{"compound": "mixed Cl/F-terminated Si(111), made from the one-Cl-per-top-Si-atom surface by replacing 7.8 Cl per nm² with F", "system": "in-plane supercell area: 1.15 nm2", "method": "r2SCAN+rVV10", "mean net atomic charge (Bader) of added F with 1 Si neighbors [e]": -0.86, "d(F-Si), mean for added F bonded to 1 Si [Å]": 1.602}
{"compound": "initially clean m-HfO2(-111) with an adsorbed HBr density of 3.1 × 10¹⁴ cm⁻²", "system": "in-plane supercell area: 1.31 nm2", "method": "r2SCAN+rVV10", "remark": "a rebuilt layer, which a real surface needn't reach", "mean net atomic charge (Bader) of added Br with 1 Hf neighbors [e]": -0.69, "d(Br-Hf), mean for added Br bonded to 1 Hf [Å]": 2.724}
{"compound": "hydroxylated anatase TiO2(001), with 4.7 terminal OH per nm², after replacing 1.6 OH per nm² by Br", "system": "1.28 nm² cell", "method": "r2SCAN+rVV10", "remark": "a rebuilt layer, which a real surface needn't reach", "mean net atomic charge (Bader) of added Br with 2 Ti neighbors [e]": -0.61, "d(Br-Ti), mean for added Br bonded to 2 Ti [Å]": 2.639}
{"compound": "wurtzite-type ZnO(0001) after fluorination to 5.6 bridge-bonded F nm⁻² and subsequent adsorption of 1.8 HF nm⁻²", "system": "in-plane supercell area: 1.08 nm2", "method": "r2SCAN+rVV10", "remark": "a rebuilt layer, which a real surface needn't reach; the polar slab has an unscreened field", "average Bader charge of added F bonded to 3 Zn, at least one of which lies more than 0.6 Å above it [e]": -0.80, "average d(F–Zn) (added F bound to 3 Zn, one or more of which sit over 0.6 Å above it) [Å]": 2.099}
{"compound": "initially bare bixbyite In2O3(111), after replacing 5.1 O per nm² by S", "system": "1.78 nm² cell", "method": "r2SCAN+rVV10", "mean net atomic charge (Bader) of added S with 3 In neighbors [e]": -0.88, "d(S-In), mean for added S bonded to 3 In [Å]": 2.507}
{"compound": "free-OH-terminated a-SiO2 with 5.5 HCl/nm² adsorbed (rearranged structure)", "system": "in-plane supercell area: 1.45 nm2", "method": "r2SCAN+rVV10", "remark": "a rebuilt layer, which a real surface needn't reach; one patch of a glass that a learned potential made", "mean net atomic charge (Bader) of added H with 1 O neighbors [e]": 0.64, "d(H-O), mean for added H bonded to 1 O [Å]": 0.999}
{"compound": "hydroxylated β-Ga2O3(010), with 5.8 terminal OH and 5.8 bridging OH per nm², after replacing 8.7 OH per nm² by F", "system": "1.37 nm² cell", "method": "r2SCAN+rVV10", "remark": "a rebuilt layer, which a real surface needn't reach", "mean net atomic charge (Bader) of added F with 1 Ga neighbors [e]": -0.73, "d(F-Ga), mean for added F bonded to 1 Ga [Å]": 1.754}
{"compound": "Cu(111) + 13.7 F/nm² (adsorbed on the bare surface)", "system": "in-plane supercell area: 0.66 nm2", "method": "r2SCAN+rVV10", "remark": "a rebuilt layer, which a real surface needn't reach", "mean net atomic charge (Bader) of added F with 3 Cu neighbors [e]": -0.70, "d(F-Cu), mean for added F bonded to 3 Cu [Å]": 2.043}